Simulation summary

Sn4Ge2SeS5 (No. 8) by PBEsol => average nearest-neighbor distance around Se (CN = 6) 2.867 Å, average nearest-neighbor distance around S (CN = 6) 2.828 Å